First-principles data

rhombohedral BeZnTe2 [R3m], +4.5% equibiaxial strain in (0001)
functional: r2SCAN meta-GGA
energy relative to the unstrained structure: 34.65 meV per atom
mean in-plane stress σ_∥ (positive = tensile): 4.499 GPa

GaAlB2N4 [Pm], +3% biaxial strain in the (010) plane, other dimensions held
functional: DFT-LDA
energy relative to the unstrained structure: 31.80 meV per atom
mean in-plane stress σ_∥ (positive = tensile): 20.13 GPa

wurtzite magnesium telluride, -1.5% equibiaxial strain in (0001)
functional: PBEsol+D3(BJ)
energy relative to the unstrained structure: 2.739 meV per atom
mean in-plane stress σ_∥ (positive = tensile): -0.912 GPa

trigonal Al6As5Sb [P3m1], -1.5% equibiaxial strain in (0001)
functional: r2SCAN meta-GGA
energy relative to the unstrained structure: 5.599 meV per atom
mean in-plane stress σ_∥ (positive = tensile): -2.547 GPa

tetragonal ordered MgS0.8Te0.2 [I-4m2], biaxially strained by +2.25% in the (001) plane, cell otherwise fixed
functional: mBEEF
energy relative to the unstrained structure: 8.765 meV per atom
mean in-plane stress σ_∥ (positive = tensile): 2.514 GPa

orthorhombic ordered Ga0.625Al0.375Sb0.5As0.5 [Amm2], +3% uniaxial strain parallel to [100]
functional: PET-OMat-S (machine-learned potential)
energy relative to the unstrained structure: 6.204 meV per atom
tension-positive uniaxial stress: 2.408 GPa

trigonal MgZn5Te6 [P3m1], biaxially strained by +1.6% in the (10-10) plane, cell otherwise fixed
functional: r2SCAN meta-GGA
energy relative to the unstrained structure: 5.051 meV per atom
mean in-plane stress σ_∥ (positive = tensile): 1.659 GPa

CdS [R3m], +1.5% biaxial strain in the (0001) plane
functional: DFT (PBEsol)
energy relative to the unstrained structure: 3.301 meV per atom
mean in-plane stress σ_∥ (positive = tensile): 1.418 GPa

trigonal ordered Sc0.5Al0.5N [P3m1], biaxially strained by +2% in the (11-20) plane, cell otherwise fixed
functional: r2SCAN meta-GGA
energy relative to the unstrained structure: 10.91 meV per atom
mean in-plane stress σ_∥ (positive = tensile): 7.046 GPa

chalcopyrite AgInS2 [I-42d], +2% uniaxial strain along [100]
functional: DFT (PBEsol)
energy relative to the unstrained structure: 0.804 meV per atom
tension-positive uniaxial stress: 0.552 GPa

trigonal CsYHgF6 [P312], -1% uniaxial strain parallel to [0001]
functional: DFT (PBEsol)
energy relative to the unstrained structure: 0.095 meV per atom
tension-positive uniaxial stress: -0.137 GPa

monoclinic Cd3Hg3Se2Te4 [Cm], +2.4% uniaxial strain parallel to [010]
functional: Stillinger-Weber (force field)
energy relative to the unstrained structure: 2.982 meV per atom
tension-positive uniaxial stress: 1.247 GPa